defect chalcopyrite magnesium gallium selenide, at 300 K by r²SCAN+rVV10 -> cubic forces at classical thermal displacements percent of harmonic 18, four phonon percent of heat carrying phonons scattering 7, tunnelling percent of conductivity 1
orthorhombic AlNOZn (Pmc2_1), at 600 K by r²SCAN -> cubic forces at classical thermal displacements percent of harmonic 22, four phonon percent of heat carrying phonons scattering 17, tunnelling percent of conductivity 3
rhombohedral InMg2O6Ta (R3), at 600 K by r²SCAN -> cubic forces at classical thermal displacements percent of harmonic 21, four phonon percent of heat carrying phonons scattering 8, tunnelling percent of conductivity 14
monoclinic BaFS (C2/m), at 300 K by r²SCAN -> cubic forces at classical thermal displacements percent of harmonic 23, four phonon percent of heat carrying phonons scattering 8, tunnelling percent of conductivity 4